Computed values

r2SCAN meta-GGA run on rhombohedral Pd3Te8 [R-3, No. 148] finished: mean atomic volume = 26 A^3/atom